Simulation summary

r2SCAN+rVV10 predicts that amorphous Hf53Si24Al23 oxide (remark: a learned potential made the glass) has an electronic contribution to the dielectric constant of 3.47 and an ε_static of 12.1.

r2SCAN+rVV10 predicts that SiLaZrON glass (19.7 at.% Si, 12.2 at.% La, 7.5 at.% Zr, 37 at.% O and 23.7 at.% N) (remark: a learned potential made the glass) has an electronic contribution to the dielectric constant of 4.18 and an ε_static of 16.5.